1. Bi1 Br1 Ca1 Mg1 (space group R-3m, #166): PET-MAD-S 1.6+D3(BJ) (machine-learned potential) V/N 30 Å³/atom